First-principles data

Compound & Symmetry & Case & Functional & Remark & Result \\
\hline
Pb3HgVP4 & P-43m & at 8 GPa & DFT (PBE) & doubtful & N(E) within ~0.2 eV of E_F 0.486 states/eV per atom \\
CaCu5-type LaNi5 & P6/mmm & - & DFT (PBE) & - & N(E) within ~0.2 eV of E_F 1.038 states/eV per atom; DOS spin polarization near E_F -20.41 %; maximum atom-resolved spin moment 0.291 Bohr magnetons \\
Nb2SSe3 & P3m1 & - & DFT-LDA & - & N(E) within ~0.2 eV of E_F 0.866 states/eV per atom \\
Ta2NbSi6 & C222 & +1.2% uniaxial strain along [010] & DFT (PBE) & - & N(E) within ~0.2 eV of E_F 0.338 states/eV per atom; strain-induced change in total energy 2.112 meV/atom; stress along the uniaxial loading direction (positive for tension) 3.776 GPa \\
NbVSi2 & Immm & - & r2SCAN meta-GGA & - & N(E) within ~0.2 eV of E_F 0.568 states/eV per atom; Fermi velocity averaged over the Fermi surface 5.749 10⁵ m/s \\
rhombohedral Nb3CN & R3m & at the lattice parameters of Zr3CN & DFT (PBE) & - & N(E) within ~0.2 eV of E_F 0.690 states/eV per atom \\
HfSnSe2Te2 & - & nanosheet, in-plane uniaxial ε = +4%, ⊥ shortest lattice translation & DFT-LDA & - & N(E) within ~0.2 eV of E_F 0.209 states/eV per atom \\
ordered TaSe1.5S0.5 & - & nanosheet & r2SCAN meta-GGA & - & N(E) within ~0.2 eV of E_F 0.643 states/eV per atom \\
InGa2PBi2 & I-4m2 & +1% uniaxial strain along [100] & DFT (PBEsol) & - & N(E) within ~0.2 eV of E_F 0.151 states/eV per atom; strain-induced change in total energy 0.328 meV/atom; stress along the uniaxial loading direction (positive for tension) 0.413 GPa \\
orthorhombic Ti4CN3 & Cmmm & (010)-plane biaxial strain: +1.6%, cell clamped out of plane & DFT (PBE) & - & N(E) within ~0.2 eV of E_F 0.374 states/eV per atom \\
hexagonal WSbBr & P-6m2 & - & DFT (PBE) & - & N(E) within ~0.2 eV of E_F 0.760 states/eV per atom \\
tetragonal ZrMoS8 & P422 & - & DFT (PBE) & - & N(E) within ~0.2 eV of E_F 0.321 states/eV per atom \\
Zr2Ti3N5 & R-3m & -1% uniaxial strain along [1-100] & DFT (PBE) & - & N(E) within ~0.2 eV of E_F 0.415 states/eV per atom; strain-induced change in total energy 1.235 meV/atom; stress along the uniaxial loading direction (positive for tension) -3.681 GPa \\
trigonal ZrTe2 & P-3m1 & - & rVV10 & - & N(E) within ~0.2 eV of E_F 0.293 states/eV per atom; Fermi velocity averaged over the Fermi surface 4.249 10⁵ m/s \\
monoclinic TiPdNi2Si4 & Pm & (001)-plane biaxial strain: -3%, cell clamped out of plane & DFT-LDA & - & N(E) within ~0.2 eV of E_F 0.535 states/eV per atom; strain-induced change in total energy 27.82 meV/atom; ⟨σ_∥⟩ (tension positive) -12.02 GPa \\
cubic ScCd2 & Fd-3m & - & DFT (PBEsol) & - & N(E) within ~0.2 eV of E_F 1.118 states/eV per atom \\
RuNi2Cd & Fm-3m & - & DFT (PBEsol) & - & N(E) within ~0.2 eV of E_F 1.370 states/eV per atom; Fermi velocity averaged over the Fermi surface 1.562 10⁵ m/s; DOS spin polarization near E_F -56.64 %; maximum atom-resolved spin moment 1.162 Bohr magnetons \\
orthorhombic SrCu2O3 & Cmmm & - & r2SCAN+SOC & - & N(E) within ~0.2 eV of E_F 0.304 states/eV per atom \\
hexagonal Tl3Al & P-6m2 & - & PW91 & doubtful & N(E) within ~0.2 eV of E_F 0.349 states/eV per atom \\
tetragonal PtAl2 & I4/mmm & ε_biax = -3% in the (001) plane & r2SCAN meta-GGA & - & N(E) within ~0.2 eV of E_F 0.211 states/eV per atom; Fermi velocity averaged over the Fermi surface 9.768 10⁵ m/s; strain-induced change in total energy 27.23 meV/atom; ⟨σ_∥⟩ (tension positive) -10.15 GPa \\
TiNb3 & P2/m & on the lattice of HfNb3 & DFT (PBEsol) & - & N(E) within ~0.2 eV of E_F 1.642 states/eV per atom \\
hexagonal SbVP2Br2 & P-6m2 & - & revPBE & - & N(E) within ~0.2 eV of E_F 0.559 states/eV per atom \\
rhombohedral CrRbO2 & R-3m & at 10 GPa & DFT-LDA & - & N(E) within ~0.2 eV of E_F 0.335 states/eV per atom; Fermi velocity averaged over the Fermi surface 2.215 10⁵ m/s; DOS spin polarization near E_F 60.49 %; maximum atom-resolved spin moment 2.680 Bohr magnetons \\
rhombohedral Li4CoZnIn2 & R3m & ε_biax = +1.6% in the (10-10) plane & WC & - & N(E) within ~0.2 eV of E_F 0.471 states/eV per atom; strain-induced change in total energy 2.977 meV/atom; ⟨σ_∥⟩ (tension positive) 1.781 GPa \\